Compound, Symmetry, Case, Theory, Result
CuSbF6, P-31c, "Zn substituting for Cu, 1 in 6", PBEsol+DMFT, max. long-lived d moment (PM state) 0.002 μB; largest instantaneous d-shell magnetic moment 0.163 μB
ZrFe₄Al₈ intermetallic, C2/m, "neutral Al monovacancy (12-fold site), 26-atom cell", PBEsol+DMFT, max. long-lived d moment (PM state) 1.069 μB; largest instantaneous d-shell magnetic moment 1.971 μB
tantalum niobium germanide (TaNb₂Ge₆), C222, -, PBEsol+DMFT, max. long-lived d moment (PM state) 0.097 μB; largest instantaneous d-shell magnetic moment 1.726 μB; quasiparticle mass enhancement 1.050
Mn3Ga2Al, Cmmm, -, PBEsol+DMFT, max. long-lived d moment (PM state) 2.728 μB; largest instantaneous d-shell magnetic moment 3.089 μB